Computed values

| compound | system | functional | remark | work function [eV] |
|---|---|---|---|---|
| GeBi2Te4 | nanosheet, bilayer, 180° twist, Te on top of Bi | DFT-PBEsol | doubtful | 4.34 |
| VTe2 | nanosheet, bilayer, 180° twist, Te on top of Te | PBE+D3(BJ) | - | 4.53 |
| PtTe | nanosheet | DFT (r2SCAN) | - | 4.82 |
| TiSeTe | sheet, two layers, parallel, Se over Te | DFT (LDA) | doubtful | 5.01 |
| Ta2SiS2 | sheet | DFT (r2SCAN) | - | 5.22 |
| TaS2 | nanosheet, parallel-stacked bilayer, S on top of Ta | r²SCAN+D3(BJ) | - | 5.13 |
| Si | nanosheet | DFT (LDA) | - | 4.76 |
| YInCl2 | sheet, two layers, parallel, Cl over Cl | PBE+D3(BJ) | doubtful | 4.59 |
| Cr2S2Se | nanosheet, parallel-stacked bilayer, S on top of Cr | DFT (LDA) | - | 5.23 |
| SbNbC2 | nanosheet, bilayer, 180° twist, Sb on top of Nb | DFT (LDA) | - | 4.72 |
| Pt2SeTe | sheet, two layers, turned 180°, Se over Pt | PBE+D3(BJ) | doubtful | 4.56 |
| ZnIn2S4 | nanosheet | DFT (LDA) | doubtful | 6.82 |
| TlGaSeTe | nanosheet, bilayer, 180° twist, Te above a hollow site | DFT (LDA) | doubtful | 4.70 |
| HfSTe | sheet | PBE+D3(BJ) | - | 4.70 |
| GeBi2SeTe3 | nanosheet, parallel-stacked bilayer, Te on top of Bi | rev-vdW-DF2 | doubtful | 4.48 |
| NbS2 | nanosheet, bilayer, 180° twist, S on top of Nb | DFT (LDA) | - | 6.30 |
| Cd2PCl | nanosheet, two monolayers in the same orientation, cadmium above cadmium | PBE+D3(BJ) | doubtful | 4.53 |
| CrPI | sheet, two layers, turned 180°, P over a hollow | rSCAN | doubtful | 4.72 |
| GaSb | nanosheet, two monolayers in the same orientation, antimony above antimony | r²SCAN+D3(BJ) | - | 4.44 |
| NbSe2 | nanosheet, bilayer, 180° twist, Se on top of Nb | DFT (LDA) | - | 5.82 |
| HfSeTe | nanosheet, bilayer, 180° twist, Te on top of Te | DFT-PBE | doubtful | 4.87 |
| Ce2TeI2 | nanosheet, parallel-stacked bilayer, I on top of Te | PBE+D3(BJ) | - | 3.79 |
| HfTe2 | nanosheet, bilayer, 180° twist, Te on top of Hf | DFT (LDA) | - | 5.02 |
| CoTe2 | nanosheet, two monolayers in the same orientation, tellurium above tellurium | PW91 | - | 4.86 |
| BSb | nanosheet, bilayer, 180° twist, Sb above a hollow site | hybrid DFT (HSE06) | - | 4.70 |
| C | nanosheet, two monolayers in the same orientation, carbon above carbon | rev-vdW-DF2 | doubtful | 4.43 |
| ZrTiBr2 | nanosheet, bilayer, 180° twist, Br on top of Ti | DFT (LDA) | doubtful | 4.42 |
| ZrTe2 | nanosheet, two monolayers in the same orientation, tellurium above tellurium | rev-vdW-DF2 | - | 5.09 |
| GaCBr | sheet, two layers, parallel, Br over Ga | r²SCAN+D3(BJ) | - | 5.67 |
| GeSb2S4 | nanosheet, parallel-stacked bilayer, S on top of Sb | DFT (LDA) | doubtful | 4.87 |
| AuInSe2 | nanosheet, bilayer, 180° twist, Au on top of Au | PBE+D3(BJ) | doubtful | 4.48 |
| B2S2Te | nanosheet, bilayer, 180° twist, S on top of S | revPBE+D3(BJ) | - | 3.61 |